{"formula": "orthorhombic perovskite InO3Y", "case": "(100) surface, slab thickness = 11.6 Å", "xc": "r²SCAN", "surface formation energy [J m-2]": 1.38}
{"formula": "C2Hf2Ti", "sg": "C2/m, monoclinic", "case": "(100) surface, slab thickness = 9.5 Å", "xc": "vdW-DF3-opt1", "remark": "doubtful: it includes the strain energy of another functional's geometry", "surface formation energy [J m-2]": 2.85}
{"formula": "CdCuGaS3", "sg": "Cm, monoclinic", "case": "(010) surface, slab thickness = 3.8 Å", "xc": "r2SCAN+SOC", "remark": "doubtful: it includes the strain energy of another functional's geometry", "surface formation energy [J m-2]": 0.37}
{"formula": "Ge2YZn2", "sg": "Cmcm, orthorhombic", "case": "(001) surface, slab thickness = 7.9 Å", "xc": "GGA-PBEsol", "surface formation energy [J m-2]": 1.15}
{"formula": "Al2CuPt2Ti", "sg": "P2/m, monoclinic", "case": "(110) surface, slab thickness = 3.8 Å", "xc": "r²SCAN", "surface formation energy [J m-2]": 1.25}
{"formula": "Au2PRbSe4", "sg": "I222, orthorhombic", "case": "(100) surface, slab thickness = 12.8 Å", "xc": "LDA", "surface formation energy [J m-2]": 0.36}
{"formula": "In2Sn5", "sg": "Immm, orthorhombic", "case": "(100) surface, slab thickness = 5.0 Å", "xc": "GAM", "remark": "doubtful: it includes the strain energy of another functional's geometry", "surface formation energy [J m-2]": 0.26}
{"formula": "Cu3PdPt2", "sg": "P4/mmm, tetragonal", "case": "(110) surface, slab thickness = 5.8 Å", "xc": "HSE", "remark": "doubtful: it includes the strain energy of another functional's geometry", "surface formation energy [J m-2]": 1.69}
{"formula": "ZrRhZnIn", "sg": "F-43m", "case": "(110) surface, 6.9 Å film", "xc": "GGA-PBEsol", "surface formation energy [J m-2]": 1.50}
{"formula": "Ga5HfMg2", "sg": "I4/mmm, tetragonal", "case": "(100) surface, slab thickness = 10.0 Å", "xc": "PET-OMAD-S (machine-learned potential)", "surface formation energy [J m-2]": 0.90}
{"formula": "AsBiCa2Cd", "sg": "Cmc2_1, orthorhombic", "case": "(100) surface, slab thickness = 8.9 Å", "xc": "vdW-DF3-opt1", "remark": "doubtful: it includes the strain energy of another functional's geometry", "surface formation energy [J m-2]": 0.79}
{"formula": "CaClNSr", "sg": "R3m, rhombohedral", "case": "(11-20) surface, slab thickness = 3.7 Å", "xc": "GGA-PBEsol", "surface formation energy [J m-2]": 0.63}